DFT results

When O7 Si2 Sr2 Zn1 [P-421m, #113] is calculated with DFT-HSE06, the theoretical VBM–CBM gap is 5.87 eV.
When Nb3 O1 [R-3c, #167] is calculated with DFT-HSE06, the theoretical VBM–CBM gap is 0.00 eV.
When Ba3 Bi2 O1 [Pbam, #55] (spin polarisation off) is calculated with DFT-r2SCAN, the theoretical VBM–CBM gap is 0.36 eV.
When AgPtO2 [P2/m] is calculated with G0W0 with spin-orbit coupling, the theoretical VBM–CBM gap is 1.39 eV.
Experimentally, Cu2ZnSiTe4 (I-42m) has a band gap of 1.47 eV (tetragonal). We ran HSEsol on stannite-type Cu2ZnSiTe4 and found that its theoretical VBM–CBM gap is 1.08 eV.
We ran DFT-HSE06 on double perovskite Ca3TeO6 and found that its theoretical VBM–CBM gap is 5.58 eV.
We ran DFT-HSE06 on Ba7 Co1 Cu4 La16 O40 Pt4 [P1, #1] and found that its theoretical VBM–CBM gap is 3.22 eV.
When Na1 P2 S6 Sc1 [Fdd2, #43] is calculated with DFT-HSE06, the theoretical VBM–CBM gap is 3.84 eV.
We ran DFT-HSE06 on AgAl16Ti7O40 [Fmm2] and found that its theoretical VBM–CBM gap is 1.65 eV.
When Hf1 N2 Zn1 [Pna21, #33] is calculated with G0W0 with spin-orbit coupling, the theoretical VBM–CBM gap is 3.70 eV.
We ran G0W0 with spin-orbit coupling on Ca5Sb2Te2 [C2/m] and found that its theoretical VBM–CBM gap is 1.29 eV.
We ran G0W0 with spin-orbit coupling on MgZn3Se4 [I-42m] and found that its theoretical VBM–CBM gap is 3.02 eV.